compound  symmetry  system  functional  substitution energy [eV]
In2Al3P5  I-4m2  Sn substituting for P (next to 4 In), 1 in 25  PET-OMat-S (machine-learned potential)  1.9